Calculated properties

* amorphous 10:1:1 indium-gallium-zinc oxide, O atom (bonded to 4 In at 2.09 to 2.25 Å), sample 7, generated by quenching, no defect introduced: r2SCAN meta-GGA (remark: such values missed their lab check; a learned potential made the glass) NQCC C_Q for ¹⁷O -3.69 MHz, quadrupolar asymmetry 0.76
* non-crystalline Ga-Zn oxide of metal composition Ga:Zn = 5:1, O atom (bonded to 2 Ga and 1 Zn; 2.68 Å from the defect) at an O vacancy (charge +2; the missing O was bonded to 2 Ga and 2 Zn; nearest metals Ga at 2.2 Å, Ga at 2.4 Å, Zn at 2.5 Å, Zn at 2.8 Å and Ga at 3.4 Å): HSE06 on r2SCAN geometries (remark: such values missed their lab check; a learned potential made the glass) NQCC C_Q for ¹⁷O 6.59 MHz
* amorphous In-Ga-Zn oxide (In:Ga:Zn = 2:1:2), O atom (bonded to 1 In and 3 Zn; 3.07 Å from the defect) at an O vacancy with one H 3.2 Å away (charge -1; as H on metal; the missing O was bonded to 1 In, 1 Ga and 2 Zn; the metals nearest to the vacant site are Ga at 1.5 Å, In at 1.9 Å, Zn at 2.2 Å, In at 3.0 Å and In at 3.6 Å): LAK on r2SCAN geometries (remark: such values missed their lab check; a learned potential made the glass; metals trap two of the electrons, and in HSE06 such forms are almost never as stable as charge +1) NQCC C_Q for ¹⁷O -1.41 MHz
* amorphous In-Ga-Zn oxide (In:Ga:Zn = 3:1:1), O atom (bonded to 3 In and 1 Ga; 2.74 Å from the defect) at interstitial H (charge +1; as a hydroxyl; nearest metals In at 2.5 Å, Ga at 2.6 Å, In at 2.7 Å, In at 2.7 Å and In at 2.7 Å): r2SCAN meta-GGA (remark: such values missed their lab check; a learned potential made the glass) NQCC C_Q for ¹⁷O 2.33 MHz, quadrupolar asymmetry 0.56
* amorphous 3:2:1 indium-gallium-zinc oxide, O atom (bonded to 2 In and 2 Ga at 1.94 to 2.29 Å), sample 5, generated by quenching, no defect introduced: HSE06 on r2SCAN geometries (remark: such values missed their lab check; a learned potential made the glass) NQCC C_Q for ¹⁷O -2.26 MHz
* amorphous 5:1:3 indium-gallium-zinc oxide, O atom (bonded to 4 In; 3.03 Å from the defect) at an O vacancy (charge +2; the missing O was bonded to 2 In and 2 Zn; nearest metals Zn at 1.8 Å, Zn at 2.0 Å, In at 2.4 Å, In at 2.4 Å and Ga at 3.1 Å): LAK on r2SCAN geometries (remark: such values missed their lab check; a learned potential made the glass; includes a lasting rearrangement of the glass; the sign means little, as η is near 1) NQCC C_Q for ¹⁷O 2.57 MHz
* amorphous In-Zn oxide (In:Zn = 5:1), O atom (bonded to 3 In and 1 Zn; 3.29 Å from the defect) at an O vacancy (charge +2; the missing O was bonded to 3 In; nearest metals In at 2.3 Å, In at 2.5 Å, In at 3.0 Å, In at 3.6 Å and In at 3.7 Å): LAK on r2SCAN geometries (remark: such values missed their lab check; a learned potential made the glass; includes a lasting rearrangement of the glass) NQCC C_Q for ¹⁷O -1.84 MHz
* non-crystalline In-Zn oxide of metal composition In:Zn = 1:3, O atom (bonded to 3 In; 3.15 Å from the defect) at an O vacancy holding two H (charge 0; as two H on metals; the missing O was bonded to 1 In and 3 Zn; nearest metals In at 2.0 Å, Zn at 2.1 Å, Zn at 2.1 Å, Zn at 2.3 Å and In at 3.3 Å): HSE06 on r2SCAN geometries (remark: such values missed their lab check; a learned potential made the glass) NQCC C_Q for ¹⁷O 5.05 MHz
* amorphous In-Ga oxide (In:Ga = 2:1), O atom (bonded to 2 In and 1 Ga; 2.98 Å from the defect) at interstitial H (charge +1; as a hydroxyl; nearest metals In at 2.6 Å, In at 2.6 Å, In at 2.8 Å, Ga at 2.8 Å and Ga at 3.0 Å): r2SCAN meta-GGA (remark: such values missed their lab check; a learned potential made the glass) NQCC C_Q for ¹⁷O 4.41 MHz, quadrupolar asymmetry 0.45
* non-crystalline In-Ga oxide of metal composition In:Ga = 1:5, O atom (bonded to 2 Ga; 2.94 Å from the defect) at an O vacancy (charge 0; the missing O was bonded to 1 In and 2 Ga; nearest metals Ga at 1.3 Å, Ga at 1.4 Å, In at 2.6 Å, Ga at 3.3 Å and In at 3.7 Å): LAK on r2SCAN geometries (remark: such values missed their lab check; a learned potential made the glass) NQCC C_Q for ¹⁷O -6.72 MHz
* glassy In2O3, O atom (bonded to 4 In; 3.28 Å from the defect) at an O vacancy (charge +2; the missing O was bonded to 4 In; nearest metals In at 2.1 Å, In at 2.3 Å, In at 2.6 Å, In at 2.7 Å and In at 3.3 Å): r2SCAN meta-GGA (remark: such values missed their lab check; a learned potential made the glass) NQCC C_Q for ¹⁷O 1.11 MHz, quadrupolar asymmetry 0.68
* amorphous Ga-Zn oxide (Ga:Zn = 1:5), O atom (bonded to 1 Ga and 3 Zn; 2.63 Å from the defect) at an O vacancy with one H 2.1 Å away (charge -1; as H on metal; the missing O was bonded to 1 Ga and 2 Zn; the metals nearest to the vacant site are Ga at 1.4 Å, Zn at 1.7 Å, Zn at 1.7 Å, Zn at 2.9 Å and Ga at 3.2 Å): HSE06 on r2SCAN geometries (remark: such values missed their lab check; a learned potential made the glass; metals trap two of the electrons, and in HSE06 such forms are almost never as stable as charge +1) NQCC C_Q for ¹⁷O -3.67 MHz
* amorphous 4:2:3 indium-gallium-zinc oxide, O atom (bonded to 2 In, 1 Ga and 1 Zn; 3.57 Å from the defect) at an O vacancy (charge +2; the missing O was bonded to 1 In, 1 Ga and 1 Zn; nearest metals In at 2.3 Å, Zn at 2.7 Å, Zn at 2.7 Å, Ga at 3.2 Å and Ga at 3.4 Å): HSE06 on r2SCAN geometries (remark: such values missed their lab check; a learned potential made the glass; includes a lasting rearrangement of the glass) NQCC C_Q for ¹⁷O 3.39 MHz
* amorphous 3:1:2 indium-gallium-zinc oxide, O atom (bonded to 1 In, 1 Ga and 1 Zn; to 2 In, 1 Ga and 1 Zn without the defect; 3.61 Å from the defect) at an O vacancy (charge +2; the missing O was bonded to 2 In and 1 Zn; nearest metals Zn at 2.2 Å, In at 2.3 Å, In at 2.4 Å, Zn at 2.7 Å and In at 3.0 Å): r2SCAN meta-GGA (remark: such values missed their lab check; a learned potential made the glass; includes a lasting rearrangement of the glass) NQCC C_Q for ¹⁷O 5.58 MHz, quadrupolar asymmetry 0.39
* non-crystalline In-Ga oxide of metal composition In:Ga = 1:2, O atom (bonded to 1 In and 2 Ga; 2.91 Å from the defect) (the lower in coupling of 2 such) at an O vacancy (charge 0; the missing O was bonded to 1 In and 2 Ga; nearest metals Ga at 1.5 Å, In at 1.5 Å, Ga at 2.5 Å, Ga at 3.3 Å and In at 3.4 Å): r2SCAN meta-GGA (remark: such values missed their lab check; a learned potential made the glass) NQCC C_Q for ¹⁷O -4.33 MHz, quadrupolar asymmetry 0.80
* amorphous In-Ga-Zn oxide (In:Ga:Zn = 1:4:1), O atom (bonded to 2 Ga and 1 Zn at 1.84 to 1.93 Å), defect-free, quenched sample 4: r2SCAN meta-GGA (remark: such values missed their lab check; a learned potential made the glass) NQCC C_Q for ¹⁷O 5.13 MHz, quadrupolar asymmetry 0.35
* amorphous 1:1:4 indium-gallium-zinc oxide, O atom (bonded to 1 In, 1 Ga and 1 Zn at 1.83 to 2.09 Å), sample 6, generated by quenching, no defect introduced: HSE06 on r2SCAN geometries (remark: such values missed their lab check; a learned potential made the glass) NQCC C_Q for ¹⁷O 5.68 MHz
* non-crystalline In-Ga oxide of metal composition In:Ga = 1:1, O atom (bonded to 1 In and 2 Ga at 1.83 to 2.20 Å), sample 5, generated by quenching, no defect introduced: r2SCAN meta-GGA (remark: such values missed their lab check; a learned potential made the glass) NQCC C_Q for ¹⁷O 4.88 MHz, quadrupolar asymmetry 0.40
* amorphous In-Ga oxide (In:Ga = 3:1), O atom (bonded to 1 In and 2 Ga; to 2 In and 1 Ga without the defect; 2.46 Å from the defect) at an O vacancy with one H 3.7 Å away (charge -1; as H on metal; the missing O was bonded to 2 In and 1 Ga; the metals nearest to the vacant site are In at 2.0 Å, In at 2.0 Å, In at 3.4 Å, In at 3.4 Å and In at 3.5 Å): LAK on r2SCAN geometries (remark: such values missed their lab check; a learned potential made the glass; metals trap two of the electrons, and in HSE06 such forms are almost never as stable as charge +1) NQCC C_Q for ¹⁷O 5.15 MHz
* amorphous 1:3:2 indium-gallium-zinc oxide, O atom (bonded to 1 In, 1 Ga and 1 Zn at 1.87 to 2.13 Å), sample 8, generated by quenching, no defect introduced: r2SCAN meta-GGA (remark: such values missed their lab check; a learned potential made the glass) NQCC C_Q for ¹⁷O 4.11 MHz, quadrupolar asymmetry 0.47
* non-crystalline In-Zn oxide of metal composition In:Zn = 1:1, O atom (bonded to 3 In and 1 Zn; 2.93 Å from the defect) at an O vacancy holding two H (charge +2; as one H on metal and a hydroxyl; the missing O was bonded to 2 In and 2 Zn; nearest metals Zn at 1.9 Å, In at 2.1 Å, Zn at 2.6 Å, In at 3.0 Å and In at 3.6 Å): r2SCAN meta-GGA (remark: such values missed their lab check; a learned potential made the glass) NQCC C_Q for ¹⁷O -2.22 MHz, quadrupolar asymmetry 0.86
* amorphous 1:1:2 indium-gallium-zinc oxide, O atom (bonded to 1 In and 2 Zn; 2.81 Å from the defect) at interstitial H (charge -1; as H on metal; nearest metals Zn at 1.7 Å, Ga at 1.7 Å, Zn at 2.6 Å, Ga at 3.2 Å and In at 3.3 Å): HSE06 on r2SCAN geometries (remark: such values missed their lab check; a learned potential made the glass; usually not the lowest form at this charge; includes a lasting rearrangement of the glass) NQCC C_Q for ¹⁷O -2.32 MHz
* amorphous In-Ga-Zn oxide (In:Ga:Zn = 2:3:1), O atom (bonded to 3 In and 1 Zn; 3.46 Å from the defect) at an O vacancy (charge 0; the missing O was bonded to 1 In and 2 Ga; nearest metals Ga at 1.6 Å, In at 1.7 Å, Ga at 2.2 Å, Zn at 2.9 Å and In at 3.1 Å): LAK on r2SCAN geometries (remark: such values missed their lab check; a learned potential made the glass) NQCC C_Q for ¹⁷O -1.98 MHz
* amorphous In-Ga-Zn oxide (In:Ga:Zn = 1:3:6), O atom (bonded to 1 Ga and 2 Zn; 3.13 Å from the defect) at an O vacancy (charge +2; the missing O was bonded to 1 Ga and 3 Zn; nearest metals Zn at 2.0 Å, Zn at 2.0 Å, Ga at 2.2 Å, Zn at 2.8 Å and Ga at 3.0 Å): r2SCAN meta-GGA (remark: such values missed their lab check; a learned potential made the glass; includes a lasting rearrangement of the glass; the sign means little, as η is near 1) NQCC C_Q for ¹⁷O -5.50 MHz, quadrupolar asymmetry 0.99
* amorphous 5:1:6 indium-gallium-zinc oxide, O atom (bonded to 2 In and 2 Zn; 2.98 Å from the defect) at an O vacancy holding two H (charge +2; as one H on metal and a hydroxyl; the missing O was bonded to 4 Zn; nearest metals Zn at 1.9 Å, Zn at 1.9 Å, Zn at 2.0 Å, Zn at 2.0 Å and Ga at 3.6 Å): LAK on r2SCAN geometries (remark: such values missed their lab check; a learned potential made the glass) NQCC C_Q for ¹⁷O -1.67 MHz
* glassy Ga2O3, O atom (bonded to 3 Ga; 3.53 Å from the defect) at interstitial H (charge -1; as H on metal; nearest metals Ga at 1.7 Å, Ga at 1.9 Å, Ga at 2.8 Å, Ga at 3.2 Å and Ga at 3.3 Å): HSE06 on r2SCAN geometries (remark: such values missed their lab check; a learned potential made the glass; usually not the lowest form at this charge) NQCC C_Q for ¹⁷O 6.45 MHz
* amorphous 2:1:3 indium-gallium-zinc oxide, O atom (bonded to 2 In, 1 Ga and 1 Zn; 3.65 Å from the defect) at interstitial H (charge +1; as a hydroxyl; nearest metals In at 2.5 Å, In at 2.7 Å, In at 2.8 Å, Zn at 2.9 Å and Zn at 3.1 Å): LAK on r2SCAN geometries (remark: such values missed their lab check; a learned potential made the glass) NQCC C_Q for ¹⁷O 1.28 MHz
* amorphous 1:2:1 indium-gallium-zinc oxide, O atom (bonded to 1 In, 1 Ga and 1 Zn; 2.83 Å from the defect) at an O vacancy holding two H (charge 0; as two H on metals; the missing O was bonded to 1 In, 1 Ga and 1 Zn; nearest metals Zn at 1.8 Å, Ga at 2.1 Å, In at 2.6 Å, Ga at 3.1 Å and Ga at 3.2 Å): HSE06 on r2SCAN geometries (remark: such values missed their lab check; a learned potential made the glass) NQCC C_Q for ¹⁷O 6.13 MHz
* amorphous InGaZnO4 of low density (4.75 g/cm³), O atom (bonded to 2 In and 1 Zn; 3.14 Å from the defect) at an O vacancy with one H 4.1 Å away (charge +1; as H on metal; the missing O was bonded to 2 Ga and 1 Zn; the metals nearest to the vacant site are Zn at 2.0 Å, Ga at 2.5 Å, Ga at 3.3 Å, In at 3.6 Å and In at 3.7 Å): r2SCAN meta-GGA (remark: such values missed their lab check; a learned potential made the glass; includes a lasting rearrangement of the glass) NQCC C_Q for ¹⁷O 6.03 MHz, quadrupolar asymmetry 0.60
* non-crystalline Ga-Zn oxide of metal composition Ga:Zn = 1:2, O atom (bonded to 1 Ga and 3 Zn; 3.66 Å from the defect) at interstitial H (charge +1; as a hydroxyl; nearest metals Ga at 2.5 Å, Zn at 2.6 Å, Zn at 2.7 Å, Ga at 2.8 Å and Zn at 3.0 Å): LAK on r2SCAN geometries (remark: such values missed their lab check; a learned potential made the glass; includes a lasting rearrangement of the glass) NQCC C_Q for ¹⁷O 4.70 MHz
* amorphous In-Ga-Zn oxide (In:Ga:Zn = 4:1:1), O atom (of a hydroxyl; neighbours Ga at 2.05 Å (which has 6 O), In at 2.26 Å (5 O), In at 2.34 Å (6 O); H at 0.991 Å; 0.99 Å from the defect) at interstitial H (charge +1; as a hydroxyl; nearest metals Ga at 2.7 Å, In at 2.7 Å, In at 2.8 Å, In at 2.9 Å and In at 3.0 Å): r2SCAN meta-GGA (remark: such values missed their lab check; a learned potential made the glass; includes a lasting rearrangement of the glass) NQCC C_Q for ¹⁷O -4.77 MHz, quadrupolar asymmetry 0.68
* amorphous Ga-Zn oxide (Ga:Zn = 1:1), O atom (bonded to 2 Ga and 2 Zn; 2.76 Å from the defect) at an O vacancy (charge +2; the missing O was bonded to 2 Ga and 1 Zn; nearest metals Ga at 1.7 Å, Ga at 2.0 Å, Zn at 2.3 Å, Ga at 2.6 Å and Ga at 2.7 Å): HSE06 on r2SCAN geometries (remark: such values missed their lab check; a learned potential made the glass) NQCC C_Q for ¹⁷O 2.33 MHz